Computed values

[DFT (LDA)] cubic AgCuPtSn (F-43m): electronic density of states near the Fermi level (within about 0.2 eV) = 0.319 states/eV per atom, mean Fermi speed = 10.22 10⁵ m/s